DFT results

Task: estimate the optB88-vdW//rev-vdW-DF2 result for the reaction CH2C(O)CHC(CH)O* + O* → CHC(O)CHC(CH)O* + OH* on Ir(100) (remark: the same calculation in rev-vdW-DF2 missed its lab check).
Answer: activation barrier from the separately adsorbed reactants 1.23 eV